Computed values

crystal	space group	system	theory	remark	result	experiment
GaAl2B2N5	Imm2	-	DFT-r2SCAN	-	lattice constant a 2.875 Å; lattice constant b 14.27 Å; lattice constant c 4.209 Å; density 4.141 g/cm³; mean distance to the nearest neighbour 1.693 Å; shortest distance from N to its first shell of neighbours 1.581 Å	-
rhombohedral PtIr<sub>3</sub>Nd<sub>2</sub>	R-3m	-	MS-B86bl	-	density of states within about 0.4 eV of the Fermi level 1.598 states/eV per atom; spin polarisation near the Fermi level 65.28 %; largest spin moment on one atom 2.975 μB; energy of mixing from NdPt2 and NdIr2 in the Fd-3m structure 8.711 meV/atom	-
orthorhombic In<sub>2</sub>NdLaO<sub>2</sub>	Imma	-	DFT-PBEsol	-	magnetic moment 0.54 μB per atom	-
monoclinic Sn<sub>2</sub>HfS<sub>5</sub>Se	Cm	uniaxially strained by -1.5% along [001]	rVV10	-	lowest optical phonon at the zone centre (negative if imaginary) 34.12 cm⁻¹	-
tetragonal NiCo<sub>2</sub>Ti	P4/mmm	-	r2SCAN+SOC	doubtful	magnetic moment 0.45 μB per atom	-
monoclinic LuH<sub>2</sub>Se<sub>2</sub>Cl	P2<sub>1</sub>/m	-	MACE-MPA-0 (machine-learned potential)	-	formation energy -1.03 eV per atom	-
L12 MnNi3	Pm-3m	+2% uniaxial strain along [001]	DFT-r2SCAN	-	density of states within about 0.2 eV of the Fermi level 0.489 states/eV per atom; mean Fermi velocity 4.648 10⁵ m/s; spin polarisation near the Fermi level -26.53 %; largest spin moment on one atom 3.627 μB; energy relative to the unstrained cell 2.346 meV/atom; uniaxial stress, positive in tension 3.394 GPa	unstrained MnNi3 (Pm-3m): ordered moment = 3.2 μB (for Mn, ordered alloy)
hexagonal TlScSe<sub>2</sub>	P6<sub>3</sub>/mmc	-	PET-OMAD-S (machine-learned potential)	-	volume 24.9 Å³ per atom	-
Ta5Cr	P4/mmm	-	HSEsol	-	lowest optical phonon at the zone centre (negative if imaginary) 33.87 cm⁻¹	-
hexagonal Al<sub>6</sub>PtGe<sub>2</sub>	P-62m	-	OFR2	-	volume 16.7 Å³ per atom	-
elpasolite InNaCs<sub>2</sub>Br<sub>6</sub>	-	-	PBEsol+D3(BJ)	doubtful: it includes the strain energy of another functional's geometry	formation energy -1.68 eV per atom	-
Ga2AlPSb2	Imm2	-	WC	-	hole mass (harmonic mean over directions) 0.126 m_e	-
monoclinic Sn<sub>3</sub>As<sub>2</sub>P	C2/m	-	HISS	-	calculated band gap 0.83 eV	-
CsRbAuCl	F-43m	-	PET-MAD-S 1.6+D3(BJ) (machine-learned potential)	-	volume 34.4 Å³ per atom	-
orthorhombic NiMnO<sub>2</sub>	Cmmm	12 GPa	DFT-r2SCAN	-	density of states within about 0.2 eV of the Fermi level 0.440 states/eV per atom; spin polarisation near the Fermi level 26.86 %; largest spin moment on one atom 4.248 μB	-
monoclinic GeTiO<sub>4</sub>	P2<sub>1</sub>/c	-	PET-OMAD-S+D3(BJ) (machine-learned potential)	-	mean lattice thermal conductivity at 300 K 9.064 W/(m K); mean lattice thermal conductivity at 300 K with a single isotope of each element 9.145 W/(m K)	-
hexagonal Al<sub>3</sub>Ga<sub>2</sub>ZnMg<sub>3</sub>	P-62m	-	SevenNet-0 (machine-learned potential)	-	elastic constant C44 10.38 GPa; Poisson's ratio (Hill average) 0.399; longitudinal speed of sound in a polycrystal 4.635 km/s; transverse speed of sound in a polycrystal 1.899 km/s; elastic Debye temperature 241.9 K	-
Ca2Rh3As	R-3m	-1% biaxial strain in the (0001) plane	DFT-HSE06	-	lowest optical phonon at the zone centre (negative if imaginary) 96.51 cm⁻¹	-
Ag3AsSe4	P-43m	-	DFT-r2SCAN	-	formation energy -0.07 eV per atom	-
trigonal NbZr<sub>2</sub>C<sub>2</sub>N	P-3m1	-	DFT-r2SCAN	-	calculated band gap 0.00 eV	-
Cs2PdBr4	I4/mmm	-	r2SCAN-L	-	formation energy -1.45 eV per atom	-
Sc2AlN3	P2/m	-	DFT-r2SCAN	-	volume 10.5 Å³ per atom	-
orthorhombic Pd<sub>3</sub>Cu<sub>3</sub>V<sub>2</sub>	C222	-	DFT-r2SCAN	not the ground state	density of states within about 0.4 eV of the Fermi level 0.753 states/eV per atom; spin polarisation near the Fermi level 51.78 %; highest zone-centre vibration of the computed cell 261.3 cm⁻¹; largest spin moment on one atom 1.780 μB	-
rock salt hafnium(IV) carbide	-	uniaxially strained by +0.5% along [110]	DFT-HSE06	-	volume 12.5 Å³ per atom	-